Formula  Functional  d(As-H) to the leaving ligand in the reactant [Å]  Total Mayer-Wiberg bond order to the leaving ligand  k_rel (relaxed force constant) of the bond undergoing dissociation [N/m]  q_Bader(leaving ligand) in the reactant [e]  Electronic dissociation energy to unrelaxed fragments [kJ mol⁻¹]
the gas-phase reaction AsH2 → AsH + H  PBE0-D3(BJ)  1.523  1.00  280  -0.27  299